compound & symmetry & functional & theoretical band gap [eV] \\
\hline
tungsten triselenide & P4/ncc & DFT (LDA) & 0.3 \\